Calculated properties

* Al3InP3Sb in #25: PET-OMat-S (machine-learned potential) bulk modulus K 66 GPa
* MgTiRhIn in #216: PET-OMAD-S+D3(BJ) (machine-learned potential) bulk modulus K 139 GPa
* Ti2RuAgAl2 in #187: PET-OMAD-S (machine-learned potential) bulk modulus K 140 GPa
* CsTiO6Br in #149: MACE-MPA-0 (machine-learned potential) bulk modulus K 35 GPa
* CaZn4Si3 in #123: PET-OMat-S (machine-learned potential) bulk modulus K 67 GPa
* Au3NbTe4 in #215: LDA bulk modulus K 35 GPa
* SrSnSO6 in #149: PET-OMat-S (machine-learned potential) bulk modulus K 103 GPa
* TiHf2Ge6 in #21: SevenNet-0 (machine-learned potential) bulk modulus K 102 GPa
* Sc3CPb in Pm-3m: PBEsol bulk modulus K 105 GPa
* Al3GaP2As2 in #25: PET-OMAD-S (machine-learned potential) bulk modulus K 74 GPa
* SrCuGe3 in #107: MACE-MPA-0 (machine-learned potential) bulk modulus K 53 GPa
* WPd3 in P63/mmc: MACE-MPA-0 (machine-learned potential) bulk modulus K 212 GPa